First-principles data

compound  symmetry  theory  formation energy from the elements [eV atom⁻¹]
Ca₃Cu₂N₃  I4/mmm  r²SCAN  -0.68
PZnZr₄  P4/mcc  r²SCAN  -0.68